Calculated properties

formula, system, method, remark, result
OH-terminated α-cristobalite SiO2(101) with 4.9 single Si-OH groups per nm², "band of the bend of OH bonded to Si (2 modes per cell) at the reacting site after the step O-H* + Si(nPr)Cl3 → O-SiCl3* + C3H8, 1.6 nm² per periodic cell", r2SCAN+rVV10, "such values missed their lab check in r2SCAN+rVV10; the product may have lower forms; less sure, as it couples to atoms that were held", ν̃_harm of the band's lowest-wavenumber component 852 cm-1; harmonic wavenumber of the highest mode in the band 875 cm-1; harmonic infrared absorption frequency for surface-normal polarisation 866 cm-1; ω_harm (E ∥ surface) 859 cm-1
(OH + H)/Ge(100)-(2×1) with one pair on every dimer and all pairs oriented alike along the row, "band of the wag of CH2 bonded to C and N (mixed with the umbrella of CH3 bonded to C; 3 modes per cell) at the reacting site after the step O-H* + Hf(NEtMe)4 → O-Hf(NEtMe)3* + HNEtMe, 1.3 nm² per periodic cell", r2SCAN+rVV10, the product may have lower forms, ν̃_harm of the band's lowest-wavenumber component 1366 cm-1; harmonic wavenumber of the highest mode in the band 1374 cm-1
Si(100)-(2×1):H with one H bonded to each Si of every dimer, "band of the bend of CH bonded to two C and Hf (the 5th highest in wavenumber of 6 such; 2 modes per cell) at the reacting site after the step Si-H* + HfCp(NMe2)3 → Si-Hf(C5H5)(NMe2)2* + HNMe2, 1.2 nm² per periodic cell", r2SCAN+rVV10, the product may have lower forms, ν̃_harm of the band's lowest-wavenumber component 903 cm-1; harmonic wavenumber of the highest mode in the band 909 cm-1
amorphous HfO2 surface carrying 6.7 × 10¹⁴ OH/cm², "band of the Hf-O stretch of OH bonded to Hf (3 modes per cell), 1.2 nm² per periodic cell", r2SCAN+rVV10, "such values missed their lab check in r2SCAN+rVV10; one small patch, and a learned potential made the glass", ν̃_harm of the band's lowest-wavenumber component 522 cm-1; harmonic wavenumber of the highest mode in the band 573 cm-1
GaAs(110) fully covered with Ga–OH and As–H groups (one adsorbate per top-layer Ga or As), "band of the bend of OH bonded to Ga (6 modes per cell), 1.4 nm² per periodic cell", r2SCAN+rVV10, -, ν̃_harm of the band's lowest-wavenumber component 840 cm-1; harmonic wavenumber of the highest mode in the band 856 cm-1
β-Si3N4(0001) with 6.0 NH2/nm² and 6.0 NH/nm², "band of the torsion of CH3 bonded to N (mixed with the rock of CH3 bonded to N; the higher in wavenumber of 2 such; 2 modes per cell) at the reacting site after the step N-H* + HfCp(NMe2)3 → N-Hf(C5H5)(NMe2)2* + HNMe2, 1.5 nm² per periodic cell", r2SCAN+rVV10, "such values missed their lab check in r2SCAN+rVV10; the product may have lower forms; less sure, as it couples to atoms that were held", ν̃_harm of the band's lowest-wavenumber component 353 cm-1; harmonic wavenumber of the highest mode in the band 365 cm-1; harmonic infrared absorption frequency for surface-normal polarisation 355 cm-1; ω_harm (E ∥ surface) 364 cm-1
hydroxylated alpha-Al2O3 (0001) carrying 15.3 × 10¹⁴ bridging OH/cm², "band of the bend of OH bonded to two Al (the highest in wavenumber of 3 such; 4 modes per cell) at the reacting site after the step O-H* + MoF6 → O-MoF5* + HF, 1.4 nm² per periodic cell", r2SCAN+rVV10, such values missed their lab check in r2SCAN+rVV10; the product may have lower forms, ν̃_harm of the band's lowest-wavenumber component 932 cm-1; harmonic wavenumber of the highest mode in the band 992 cm-1; harmonic infrared absorption frequency for surface-normal polarisation 979 cm-1; ω_harm (E ∥ surface) 962 cm-1
Si0.5Ge0.5(100)-(2×1) with the single dangling bond of every dimer atom passivated by H, "band of the bend of SiH bonded to three Ge (2 modes per cell) at the reacting site before the step Si-H* + SiMe3(NMe2) → Si-SiMe3* + HNMe2, 1.2 nm² per periodic cell", r2SCAN+rVV10, one random arrangement of the alloy, ν̃_harm of the band's lowest-wavenumber component 605 cm-1; harmonic wavenumber of the highest mode in the band 609 cm-1
"fluorinated β-Ga2O3(010), with 2.9 terminal F and 8.7 bridging F per nm²", "band of the antisymmetric Ga-F stretch of F bonded to two Ga (mixed with the skeletal bend at Ga bonded to two F and three O; 4 modes per cell), 1.4 nm² cell", r2SCAN+rVV10, such values missed their lab check in r2SCAN+rVV10; noisy force constants, ν̃_harm of the band's lowest-wavenumber component 542 cm-1; harmonic wavenumber of the highest mode in the band 552 cm-1
GaN(0001) with 0.75 ML OH and 0.25 ML H2O on the top-layer Ga atoms, "band of the torsion of OH bonded to Ga (mixed with the Ga-O stretch of OH2 bonded to Ga; the 3rd highest in wavenumber of 4 such; 2 modes per cell), 1.0 nm² per periodic cell", r2SCAN+rVV10, the slab has an unscreened polarization field, ν̃_harm of the band's lowest-wavenumber component 455 cm-1; harmonic wavenumber of the highest mode in the band 469 cm-1
Ru(0001) with no preadsorbed species, "band of the antisymmetric C-H stretch of CH3 bonded to N (the higher in wavenumber of 2 such; 7 modes per cell) at the reacting site after the step Hf(NMe2)4 → Hf(NMe2)3* + NMe2*, 1.0 nm² per periodic cell", r2SCAN+rVV10, such values missed their lab check in r2SCAN+rVV10; the product may have lower forms, ν̃_harm of the band's lowest-wavenumber component 2990 cm-1; harmonic wavenumber of the highest mode in the band 3080 cm-1